According to PBE, YGaAl<sub>2</sub>N<sub>4</sub> [P3m1, No. 156] (remark: doubtful: the cell is unstable against strain in DFT) has an elastic tensor component C<sub>11</sub> of 263.1 GPa, an elastic tensor component C<sub>12</sub> of 87.65 GPa, an elastic tensor component C<sub>13</sub> of 90.11 GPa, an elastic tensor component C<sub>33</sub> of 304.3 GPa and an elastic tensor component C<sub>44</sub> of -5.75 GPa.